First-principles data

| Compound | Space group | Case | Theory | Remark | Result |
|---|---|---|---|---|---|
| Hf3CdC2 | P6_3/mmc | - | r2SCAN meta-GGA | - | density of states within about 0.4 eV of the Fermi level 0.332 states/eV per atom |
| Hf6NO | P-3 | (0001) biaxial strain, ε_∥ = +2%, ε_⊥ = 0 | DFT (PBEsol) | - | density of states within about 0.4 eV of the Fermi level 0.572 states/eV per atom; energy relative to the unstrained cell 15.07 meV/atom; mean in-plane stress, positive in tension 6.810 GPa |
| BaSr2FeO5 | Immm | alternating spin-up and spin-down (001) planes | DFT (PBEsol) | - | density of states within about 0.4 eV of the Fermi level 0.328 states/eV per atom; largest spin moment on one atom 2.320 μB; energy relative to the ferromagnetic start 5.74 meV per Fe atom |
| Fe2Pd3Pt3 | Fmmm | - | r2SCAN meta-GGA | - | density of states within about 0.4 eV of the Fermi level 0.792 states/eV per atom; largest spin moment on one atom 3.631 μB |
| Ag5Al6 | Immm | P = 6 GPa | MS0 | - | density of states within about 0.4 eV of the Fermi level 0.285 states/eV per atom |
| HfPtMn | I4mm | - | DFT (PBEsol) | - | density of states within about 0.4 eV of the Fermi level 0.660 states/eV per atom; shear modulus (Hill average) 63.01 GPa; Young's modulus (Hill average) 167.5 GPa; highest zone-centre vibration of the computed cell 219.2 cm⁻¹; largest spin moment on one atom 3.267 μB; Poisson's ratio (Hill average) 0.329 |
| VTi5C6 | C2/m | (100) biaxial strain, ε = +0.75% | DFT (PBEsol) | - | density of states within about 0.4 eV of the Fermi level 0.262 states/eV per atom; energy relative to the unstrained cell 1.890 meV/atom; mean in-plane stress, positive in tension 4.303 GPa |
| TiMo3Co8 | P3m1 | - | DFT (PBEsol) | - | density of states within about 0.4 eV of the Fermi level 1.541 states/eV per atom; spin polarisation near the Fermi level -2.84 %; largest spin moment on one atom 0.287 μB |
| In4HgTe3 | Pmmm | - | r2SCAN meta-GGA | - | density of states within about 0.4 eV of the Fermi level 0.399 states/eV per atom |
| Nb2RuAg3 | P6_3/mmc | - | DFT-LDA | - | density of states within about 0.4 eV of the Fermi level 1.055 states/eV per atom |
| HfTa2Pt2S10 | C2/m | (001) biaxial strain, ε_∥ = +4.5%, ε_⊥ = 0 | r²SCAN+D3(BJ) | - | density of states within about 0.4 eV of the Fermi level 0.344 states/eV per atom; energy relative to the unstrained cell 27.92 meV/atom; mean in-plane stress, positive in tension 4.555 GPa |
| PtCo2Ni9 | P4/mmm | P = 4 GPa | AM05 | - | density of states within about 0.4 eV of the Fermi level 1.413 states/eV per atom; spin polarisation near the Fermi level -64.82 %; largest spin moment on one atom 1.743 μB |
| AsS2 | P4_2nm | - | r²SCAN+D3(BJ) | - | density of states within about 0.4 eV of the Fermi level 0.215 states/eV per atom |
| Hf2NiSi3 | Fmmm | - | DFT-LDA | - | density of states within about 0.4 eV of the Fermi level 0.265 states/eV per atom |
| CoNi7Si2Ge2 | Pm | (010) biaxial strain, ε = +2% | r2SCAN meta-GGA | - | density of states within about 0.4 eV of the Fermi level 0.421 states/eV per atom; energy relative to the unstrained cell 6.042 meV/atom; mean in-plane stress, positive in tension 4.222 GPa |
| SrY2S3 | P-3m1 | 17% unlike-species pairs, P3m1 ordering | r2SCAN meta-GGA | doubtful: a label or description may not fit the structure that was computed | density of states within about 0.4 eV of the Fermi level 0.327 states/eV per atom; energy relative to the P-3m1 order with 33% unlike pairs 8.395 meV/atom |
| NbSn4S8Se2 | P3m1 | under +3% shear between [11-20] and [0001] | DFT-LDA | - | density of states within about 0.4 eV of the Fermi level 0.177 states/eV per atom |
| Sr2Bi2S7 | Imma | - | MS0 | - | density of states within about 0.4 eV of the Fermi level 0.253 states/eV per atom |
| TiCu2Al | Pm-3m | - | DFT (PBEsol) | - | density of states within about 0.4 eV of the Fermi level 0.670 states/eV per atom; spin polarisation near the Fermi level 0.09 %; largest spin moment on one atom 0.812 μB; energy relative to the Fm-3m order 108.3 meV/atom |
| LiRuO3 | R-3c | - | TPSS | - | density of states within about 0.4 eV of the Fermi level 0.614 states/eV per atom |
| CoFe3N4 | Amm2 | - | MS1 | - | density of states within about 0.4 eV of the Fermi level 0.420 states/eV per atom |
| Ti6VAl5 | P2/m | - | r2SCAN meta-GGA | - | density of states within about 0.4 eV of the Fermi level 0.864 states/eV per atom |
| V12PbAs3 | Fm-3 | on the lattice of V12GeAs3 | DFT (PBEsol) | - | density of states within about 0.4 eV of the Fermi level 0.857 states/eV per atom |
| NaLaNiCuAs2 | P-6m2 | +0.8% biaxial strain in the (0001) plane | DFT-LDA | - | density of states within about 0.4 eV of the Fermi level 0.564 states/eV per atom |
| MnFe8Pd2Ni | Pmm2 | - | HSE06 hybrid DFT | doubtful: the cell isn't fully relaxed | density of states within about 0.4 eV of the Fermi level 0.382 states/eV per atom; spin polarisation near the Fermi level -54.62 %; largest spin moment on one atom 3.891 μB |
| Ni2Au3CuSn6 | P-31m | (0001) biaxial strain, ε = -0.5% | r2SCAN meta-GGA | doubtful: the average over energy may be far from the value at the Fermi level itself, and can even change the other way | density of states within about 0.4 eV of the Fermi level 0.368 states/eV per atom |
| Sc2In4Te3S5 | Pm | under +2.25% shear between [100] and [010] | rev-vdW-DF2 | - | density of states within about 0.4 eV of the Fermi level 0.332 states/eV per atom; energy relative to the unstrained cell 0.825 meV/atom; shear stress 0.423 GPa |
| NbW3S4Se4 | Imm2 | uniaxially strained by +3% along [001] | GFN1-xTB (tight binding) | - | density of states within about 0.4 eV of the Fermi level 0.382 states/eV per atom; energy relative to the unstrained cell 7.502 meV/atom; uniaxial stress, positive in tension 4.345 GPa |
| PtCuO4 | I41md | - | DFT-LDA | - | density of states within about 0.4 eV of the Fermi level 0.765 states/eV per atom; largest spin moment on one atom 0.011 μB |
| rock-salt ZrN | Fm-3m | - | DFT-LDA | - | density of states within about 0.4 eV of the Fermi level 0.317 states/eV per atom |
| MnW3Co8 | P-4m2 | with the lattice vectors of NbW3Co8 | HSE06 hybrid DFT | - | density of states within about 0.4 eV of the Fermi level 0.406 states/eV per atom; spin polarisation near the Fermi level -34.25 %; largest spin moment on one atom 4.093 μB |
| Ni5B2 | Cmmm | alternating spin-up and spin-down (100) planes | DFT (PBEsol) | doubtful: a label or description may not fit the structure that was computed | density of states within about 0.4 eV of the Fermi level 0.951 states/eV per atom; largest spin moment on one atom 0.292 μB; energy relative to the ferromagnetic start 1.25 meV per Ni atom |